Hf3ZnO [Cmcm], In substituting for Zn, 1 in 6; r2SCAN+rVV10; mean density of states in a window of roughly ±0.4 eV centred on E$_{F}$ 0.510 states/eV per atom
V2SnPt2Se10 [Cm]; r2SCAN+D3(BJ); E$_{f}$ -0.58 eV per atom